First-principles data

compound & space group & theory & result \\
\hline
RhSiSe & Pbca, No. 61 & r2SCAN+rVV10 & average volume per atom 16.9 Å3/atom \\
Tl₂GeTa₂O₁₂BAs & P2₁2₁2₁, No. 19 & r²SCAN & modulus of rigidity (G) 55 GPa; modulus of elasticity 143 GPa \\